DFT results

PBEsol+DMFT gives the (110) surface plane of CrHf2In (P4/mmm, #123) (slab thickness = 4.6 Å) a maximum dynamically screened moment of a d shell in the paramagnetic state of 0.896 μ_B, a largest instantaneous d-electron local moment of 2.213 μ_B and a quasiparticle mass enhancement 1/Z of 1.371. LDA predicts that Br6CdInTl (P312, #149) (remark: doubtful) has an electron effective mass m* of 0.55 m_0. PET-OMat-S (machine-learned potential) gives Al2Ga2PAs2Sb (P1) a VRH shear modulus G of 37.73 GPa, a VRH-averaged elastic modulus E of 93.92 GPa, a maximum zone-centre vibrational frequency of the computational cell of 385.1 cm-1, an alloy formation enthalpy from the I-4 parent compounds Ga4PAs2Sb and Al4PAs2Sb of 0.914 meV atom⁻¹, a VRH Poisson's ratio of 0.245 and an empirically estimated Vickers hardness of 5.697 GPa. LDA gives the (001) surface plane of scheelite scandium orthovanadate (slab thickness = 10.5 Å) an E_vac − E_CBM of 5.63 eV. LDA gives a 2D slab of digallium pentatelluride (Cmc21, #36) (2-layer-thick film) an electron effective mass m* of 0.22 m_0. HSE predicts that the (010) surface plane of anticotunnite dilithium oxide (slab thickness = 9.3 Å) has an average nearest-neighbor distance ⟨dNN⟩ of 1.875 Å, a geometric slab thickness excluding atomic radii of 8.467 Å and a shortest interatomic distance d_min of 1.803 Å. r2SCAN+SOC gives Ge substituting for Ga in Nb6CrGa2 (P31m) (1 in 6) a DOS near EF (about ±0.4 eV) of 0.758 states/eV per atom. HSE predicts that YbAl2Si2 (P-3m1) has a DOS near EF (about ±0.4 eV) of 0.144 states/eV per atom.